Calculated properties

Q: What does r²SCAN give for a Ga atom (neighbours O at 1.91, 1.92, 2.04 and 2.08 Å; nearest metal In at 2.99 Å; 2.21 Å from the defect) with the most spin in its sphere at an O vacancy (charge +1; the missing O was bonded to 1 In and 2 Ga; nearest metals Ga at 2.2 Å, In at 2.3 Å, Ga at 2.9 Å, In at 2.9 Å and Zn at 3.6 Å) in amorphous InGaZnO4 (remark: not checked against measurements; a learned potential made the glass; this method's Ga and In couplings were 30 to 70% too small in two measured radicals; the isotropic part lacks core polarization; this form is never the stable one in HSE06)?
A: The isotropic hyperfine parameter for ⁶⁹Ga is 1231 MHz, the smallest-magnitude principal component of the ⁶⁹Ga HFC tensor is 1184 MHz, the principal ⁶⁹Ga hyperfine coupling constant of intermediate magnitude is 1187 MHz and the principal ⁶⁹Ga hyperfine coupling constant of largest magnitude is 1323 MHz.